formula & space group & case & method & remark & isotropic component of the ¹H hyperfine tensor [MHz] & T(¹H) (A∥ = A$_{iso}$ + 2T) [MHz] & spin-up minus spin-down electron count in the atom's Voronoi cell [electrons] & N$_{s}$↑ − N$_{s}$↓ in the atom's PAW sphere [electrons] & site-projected net spin of p character (PAW sphere) [electrons] \\
\hline
α-Al2O3 & R-3c & Hf on Al's site next to interstitial H, charge +1, spin 1/2, about C1 symmetry, nucleus: H with 2 O at 1.78 to 2.03 Å, 1 Hf at 1.92 Å and 1 Al at 1.93 Å, part of the defect and with the most spin & HSE06 hybrid DFT & this charge is never the stable one & 1187 & 13.0 & 0.581 & 0.309 & 0.004 \\